Calculated properties

PBEsol+DMFT gives Rh₂LaB₂N (I4/mmm, No. 139) a maximum PM-phase persistent d-shell moment of 0.000 μ_B, a maximum short-time (τ = 0) d-shell moment of 1.226 μ_B and a mass enhancement m*/m of 1.030.